At the a calculation of effective masses (r2SCAN on HSE06's structure, without spin-orbit coupling) level, MgSb2O6 (space group P-31m) shows a hole effective mass in the lightest direction of 1.61 m0, a m$_h$* along the heaviest direction of 12.81 m0, a vertical energy spacing from the valence band edge to the next band below of 0.66 eV, a smallest vertical gap to the next band up among states near the conduction band edge of 3.37 eV and a minimum splitting between the top two valence bands near the VBM of 0.02 eV.
According to r2SCAN+D4, Ge$_2$Cl (space group P$\bar{3}$m1, no. 164) has a hole effective mass in the lightest direction of 0.32 m0, a m$_h$* along the heaviest direction of 9.10 m0, a vertical energy spacing from the valence band edge to the next band below of 0.00 eV and an electron effective mass averaged in the layer plane of 0.08 m0.